Calculations on interstitial Fe in rutile MgF2 in P42/mnm with DFT (r2SCAN) yield a Bader charge on Fe for defect charge state q = +3 of 2.09 e, a Bader charge on Fe for defect charge state q = +2 of 1.54 e and a Bader charge on Fe for defect charge state q = +1 of 0.82 e.
Calculations on the point defect Fe_Li in ferroelectric LiTaO3 with DFT (r2SCAN) yield a Bader charge on Fe for defect charge state q = +4 of 1.98 e, a Bader charge on Fe for defect charge state q = +2 of 1.87 e, a Bader charge on Fe for defect charge state q = +1 of 1.50 e, a Bader charge on Fe for defect charge state q = 0 of 1.20 e and a Bader charge on Fe for defect charge state q = -1 of 1.04 e.
Calculations on the point defect Fe_i in ordered In0.25Al0.75As in No. 215 (alloy with an ordered atomic arrangement) with DFT (r2SCAN) yield a Bader charge on Fe for defect charge state q = +2 of 0.66 e, a Bader charge on Fe for defect charge state q = +1 of 0.32 e and a Bader charge on Fe for defect charge state q = 0 of -0.19 e.